| compound | space group | functional | result | observed |
|---|---|---|---|---|
| TlCu2I3 | Cmcm | r²SCAN+rVV10 | density 6.30 g/cm3; energy above the convex hull of competing phases 32 meV per atom; cohesive energy per atom 2.84 eV per atom | - |
| BaAgSb | P6₃/mmc | r²SCAN+rVV10 | density 6.52 g/cm3; energy above the convex hull of competing phases -107 meV per atom; cohesive energy per atom 3.66 eV per atom | - |
| ZrZnGe | I4/mmm | r2SCAN | density 7.31 g/cm3; energy above the convex hull of competing phases -9 meV per atom; cohesive energy per atom 4.28 eV per atom; Fermi-level density of states 0.36 per eV per atom | - |
| LuHfO₃F | P1̄ | r2SCAN | density 9.46 g/cm3; energy above the convex hull of competing phases 42 meV per atom; cohesive energy per atom 7.28 eV per atom | - |
| ThMgAs2 | R-3m | r2SCAN | density 6.80 g/cm3; energy above the convex hull of competing phases 75 meV per atom; cohesive energy per atom 4.51 eV per atom | - |
| LaAcO₂Te | Cmcm | r2SCAN | density 7.38 g/cm3; energy above the convex hull of competing phases 1 meV per atom; cohesive energy per atom 6.37 eV per atom | - |
| IrPtB | Fddd | r2SCAN | density 17.04 g/cm3; cohesive energy per atom 6.39 eV per atom; Fermi-level density of states 0.46 per eV per atom | - |
| BaSi4 | I4/mmm | PBEsol | density 3.97 g/cm3; Fermi-level density of states 0.44 per eV per atom | - |
| RbBr₃ | C2/m | r2SCAN | density 3.52 g/cm3; cohesive energy per atom 2.21 eV per atom | - |
| TiGe₂O₆ | P3̄1m | r²SCAN+rVV10 | density 5.61 g/cm3; cohesive energy per atom 5.68 eV per atom | - |
| AgZnAl | P-3m1 | r2SCAN | density 7.02 g/cm3; energy above the convex hull of competing phases 41 meV per atom; cohesive energy per atom 2.64 eV per atom; Fermi-level density of states 0.26 per eV per atom | - |
| NaOH | R3m | r2SCAN | density 1.95 g/cm3; energy above the convex hull of competing phases 42 meV per atom | NaOH (Cmcm): density = 2.03 g/cm³ |
| La₂NBrCl₂ | C2/m | r2SCAN | density 4.81 g/cm3; energy above the convex hull of competing phases 3 meV per atom; cohesive energy per atom 5.21 eV per atom | - |
| Sc₂NS | P6₃/mmc | r²SCAN+rVV10 | density 3.96 g/cm3; energy above the convex hull of competing phases 35 meV per atom; cohesive energy per atom 6.25 eV per atom; Fermi-level density of states 0.41 per eV per atom | - |
| Rb₂MgSnO₄ | P2/m | r2SCAN | density 5.43 g/cm3; energy above the convex hull of competing phases 90 meV per atom; cohesive energy per atom 4.20 eV per atom | - |
| BaHfN₂ | P4/nmm | PBE | density 7.86 g/cm3; energy above the convex hull of competing phases -123 meV per atom; cohesive energy per atom 6.03 eV per atom | - |
| SnBrF | Aem2 | r²SCAN+rVV10 | density 5.27 g/cm3; energy above the convex hull of competing phases 14 meV per atom; cohesive energy per atom 3.59 eV per atom | - |
| Ba₄Pt₃Si | P6̄m2 | r2SCAN | density 6.66 g/cm3; cohesive energy per atom 4.42 eV per atom; Fermi-level density of states 0.676 per eV per atom | - |
| Ba2RhBi2 | Imm2 | r2SCAN | density 7.05 g/cm3; cohesive energy per atom 3.54 eV per atom; Fermi-level density of states 0.82 per eV per atom | - |
| MgCO₃ | R32 | r2SCAN | density 2.89 g/cm3; energy above the convex hull of competing phases 83 meV per atom; cohesive energy per atom 5.70 eV per atom | MgCO3 (R-3c): cohesive energy = 2725 kJ/mol, or 5.649 eV per atom (standard enthalpy of atomisation); MgCO3 (calcite type, R-3c): density = 3.009 g/cm³ (298 K, X-ray density) |
| Cd₃Se | P4/mmm | r2SCAN | density 6.88 g/cm3; energy above the convex hull of competing phases 307 meV per atom; cohesive energy per atom 1.51 eV per atom; Fermi-level density of states 0.25 per eV per atom | - |
| ordered Mg₀.₅Hg₀.₅O | R3̄m | r²SCAN+rVV10 | density 8.12 g/cm3; energy above the convex hull of competing phases 1 meV per atom; cohesive energy per atom 3.80 eV per atom | - |
| ordered Mg₀.₅Cd₀.₅S | P3m1 | r2SCAN | density 3.47 g/cm3; cohesive energy per atom 3.40 eV per atom | - |
| ThBeGa₂Si | I4mm | r2SCAN | density 7.77 g/cm3; energy above the convex hull of competing phases 116 meV per atom; cohesive energy per atom 4.35 eV per atom; Fermi-level density of states 0.58 per eV per atom | - |
| cubic KTaO₃ | - | r²SCAN+rVV10 | density 7.05 g/cm3; cohesive energy per atom 6.55 eV per atom | density = 7.022 g/cm³ (cubic perovskite, calculated from crystal structure) |
| Ca₂BCN | Cm | r2SCAN | density 2.70 g/cm3; cohesive energy per atom 5.35 eV per atom | - |
| ScTiN | P3m1 | r2SCAN | density 4.19 g/cm3; cohesive energy per atom 5.85 eV per atom; Fermi-level density of states 0.531 per eV per atom | - |
| Y2Be3Si9O24 | P6/m | r2SCAN | density 2.78 g/cm3; energy above the convex hull of competing phases 18 meV per atom; cohesive energy per atom 6.56 eV per atom | - |
| La2C3 | C2/m | r²SCAN+rVV10 | density 6.24 g/cm3; energy above the convex hull of competing phases 25 meV per atom; cohesive energy per atom 6.62 eV per atom; Fermi-level density of states 0.33 per eV per atom | La2C3 (Pu2C3 type, I-43d): density = 6.07 g/cm³ (X-ray) |
| CuGaSnSe₄ | I4̄ | r2SCAN | density 5.36 g/cm3; energy above the convex hull of competing phases 7 meV per atom; cohesive energy per atom 3.38 eV per atom | CuGaSnSe4 (tetragonal): density = 5.49 g/cm³ (experimental) |
| ZrPd3 | Pm-3m | r2SCAN | density 10.66 g/cm3; energy above the convex hull of competing phases 27 meV per atom; cohesive energy per atom 5.32 eV per atom; Fermi-level density of states 0.25 per eV per atom | - |
| CsNaTiO₃ | Cmcm | r²SCAN+rVV10 | density 4.50 g/cm3; energy above the convex hull of competing phases -11 meV per atom; cohesive energy per atom 5.26 eV per atom | - |